Calculated properties

Crystal; Symmetry; Method; Computed band gap [eV]
Cs4IBr3; Cmmm; HSE06; 5.11